Computed values

ordered Si₁.₅Ge₀.₅C (Imm2), (100) face, film thickness 4.9 Å by PBE -> avg. NN distance r_NN 1.956 Å, slab thickness between the outermost nuclei 4.546 Å, min. internuclear distance 1.815 Å
ordered Ga₀.₄Al₀.₆Sb (Cm), Va_Al[0] (site 2 of 3), vs. pure elements, 30 atoms/cell by r²SCAN (remark: doubtful: it includes the strain energy of another functional's geometry) -> formation energy 3.0 eV
TaMoS₄, free-standing 2D crystal by LDA (VWN) -> density of states N(E) averaged over approximately E_F ± 0.4 eV 0.433 states/eV per atom
B2PN, sheet by PBE -> ionization energy 4.9 eV
Ga4P2NAs (Ima2) by MACE-MPA-0 (machine-learned potential) -> excess enthalpy over a mechanical mixture of Amm2 Ga₄P₃As and Amm2 Ga₄N₃As 72.71 meV per atom
laffittite (AgHgAsS₃) by r²SCAN -> formation energy per atom -0.2 eV per atom
La₂Pd₄As₃P (Amm2) by r²SCAN -> density of states N(E) averaged over approximately E_F ± 0.4 eV 0.306 states/eV per atom, excess enthalpy over a mechanical mixture of I4/mmm LaPd₂As₂ and I4/mmm LaPd₂P₂ -0.710 meV per atom
4H-SiC (P63mc), (10-10) surface, 5.3 Å film, hydrogen-capped by MS2 (remark: doubtful: it includes the strain energy of another functional's geometry) -> surface formation energy with respect to the bulk and H₂ molecules -0.138 J/m^2
ScHf2ZrN (Cmcm) by revTPSS (remark: doubtful: the average over energy may be far from the value at the Fermi level itself, and can even change the other way) -> density of states N(E) averaged over approximately E_F ± 0.4 eV 0.656 states/eV per atom
gamma-InSe (R3m), free-standing 2D crystal, thickness 1 layer by rev-vdW-DF2 -> ionization energy 6.2 eV
BCT-ZnO, (100) face, film thickness 8.3 Å by r²SCAN+D3(BJ) -> surface formation energy 0.9 J/m^2
rutile GeO₂, (110) face, film thickness 9.4 Å by r²SCAN+D3(BJ)-ATM -> electron affinity χ 5.9 eV